First-principles data

We ran r2SCAN on r2SCAN+rVV10 geometries on a surface Ga atom (bonded to 3 O, and to F of the adsorbate; 0.1 Å below the adsorbate-free surface's top heavy atom; Ga-O 1.80 to 1.88 Å, Ga-adsorbate F 1.89 Å) beside reacted HF (split into F (on Ga) and H (on O)) on pristine (010) facet of β-phase Ga2O3 (coverage 0.73 per nm²) (remark: the surface is metastable, as it has a lower form; other products may be lower) and found that its Bader atomic charge q(Ga) in the electronic ground state is 1.95 e and its Ga Bader charge (core-hole state, incl. hole charge) is 2.34 e.
We ran r2SCAN on zinc at the aluminum position next to gallium at the aluminum position (Zn_Al–Ga_Al) in α-aluminum(III) oxide (R-3c, no. 167) (charge -1, atom: Ga with 6 O at 1.87 to 2.11 Å, part of the defect) and found that its ground-state q_Bader(Ga) is 1.99 e.
When a missing arsenic atom next to a gallium-on-arsenic antisite (v_As–Ga_As) in gallium monoarsenide (charge -1, atom: Ga with 3 As at 2.39 to 2.40 Å, 2.9 Å from the defect) is calculated with r2SCAN, the ground-state q_Bader(Ga) is 0.61 e and the Bader charge difference Δq of Ga (defective minus pristine crystal) is -0.06 e.
We ran r2SCAN on r2SCAN+rVV10 geometries on a surface Ga atom (bonded to 4 O, and to N of the adsorbate; 1.0 Å below the adsorbate-free surface's top heavy atom) beside the adsorbed product of the step O-Zr(NMe2)3* + H2O → O-Zr(NMe2)2(OH)* + HNMe2 (earlier: Zr(NMe2)4 binds at O-H and loses NMe2 as HNMe2) on amorphous InGaZnO4 with 6.9 OH per nm² (coverage 0.86 per nm²) (remark: one small patch, and a learned potential made the glass; the surface is metastable, as it has a lower form; the product may have lower forms) and found that its Bader atomic charge q(Ga) in the electronic ground state is 1.88 e and its Ga Bader charge (core-hole state, incl. hole charge) is 2.25 e.
When interstitially incorporated Ga in amorphous Ta4N (relaxed from the largest voids, mean over sites) is calculated with r2SCAN (remark: a learned potential made the glass), the q_Bader(Ga) at the lowest-barrier saddle point is -0.87 e, the atomic volume of Ga from Bader analysis, saddle point of the easiest hop is 17.5 Å^3, the on-site magnetic moment of gallium at the saddle point of the lowest-activation-energy hop is 0 Bohr magnetons and the d_min(Ga–X), X = any atom, at the lowest-energy-barrier saddle point is 2.45 Å.
When substitutional Ga on the Ni site in amorphous Ni50Zr50 (mean over sites) is calculated with r2SCAN (remark: a learned potential made the glass), the Q_B(Ga) is -1.32 e, the Ga Bader volume is 21.2 Å^3, the atomic magnetic moment of Ga is 0 Bohr magnetons and the d_NN of Ga is 2.54 Å.
When gallium at the aluminum position (Ga_Al) in hexagonal Al1 N1 Ti2 (P6_3/mmc, no. 194) is calculated with r2SCAN, the net Bader charge of gallium is -1.23 e, the Ga magnetic moment is 0 Bohr magnetons, the relaxation volume ΔV_rel is -0.7 Å^3, the shortest Ga-Ti interatomic distance is 2.81 Å and the shortest Ga-Al interatomic distance is 2.99 Å.
When a Ga atom (in C2H7GaNO; bonded to O and N, and to 2 O of the surface) of the adsorbed product of the step O-Ga(NMe2)2* + H2O → O-Ga(NMe2)(OH)* + HNMe2 (earlier: Ga(NMe2)3 monomer binds at O-H and loses NMe2 as HNMe2) on hydroxylated wurtzite ZnO(0001), with 5.6 bridging OH per nm² (coverage 0.92 per nm²) is calculated with r2SCAN on r2SCAN+rVV10 geometries (remark: the slab has an unscreened polarization field; the product may have lower forms), the Bader atomic charge q(Ga) in the electronic ground state is 1.82 e, the Ga Bader charge (core-hole state, incl. hole charge) is 2.19 e and the increase in the adsorbate's Bader electron population with the core hole (an overestimate of the charge transfer) is 0.37.
When scandium at the gallium position next to aluminum at the gallium position (Sc_Ga–Al_Ga) in gallium mononitride (charge 0) is calculated with r2SCAN, the atoms-in-molecules (AIM) charge of one gallium atom 3.9 Å from the defect's center is 1.61 e, the ⟨q_Bader⟩ over 2 Ga atoms at 4.2 Å from the defect centre is 1.61 e and the ⟨q_Bader⟩ over 2 Ga atoms at 4.5 Å from the defect centre is 1.61 e.
When tellurium at the phosphorus position next to nitrogen at the phosphorus position (Te_P–N_P) in gallium monophosphide (charge +1, atom: Ga with 1 N at 2.01 Å, 2 P at 2.38 Å and 1 Te at 2.67 Å, 2.0 Å from the defect) is calculated with r2SCAN, the ground-state q_Bader(Ga) is 0.95 e and the Bader charge difference Δq of Ga (defective minus pristine crystal) is 0.15 e.
When interstitially incorporated Ga in amorphous MoN (relaxed from the largest voids, mean over sites) is calculated with r2SCAN (remark: a learned potential made the glass), the Bader effective charge of Ga at its stable site, positive for electron loss is 0.69 e, the atoms-in-molecules (AIM) volume of Ga at its stable site is 13.1 Å^3, the Ga magnetic moment at the energy minimum is 0 Bohr magnetons and the nearest-neighbor distance of Ga in the relaxed structure is 1.98 Å.
When Ga migration by the vacancy mechanism in RhAl (Pm-3m) (on Al's site, paired with a vacancy of Al) is calculated with r2SCAN, the Q_B(Ga, TS) from Bader charge analysis is 0.59 e, the magnetic moment of Ga at the transition state is 0 Bohr magnetons, the V_rel (saddle point) is 1.2 Å^3, the d_min(Ga-Rh) at the TS is 2.56 Å and the d_min(Ga-Al) at the TS is 2.97 Å.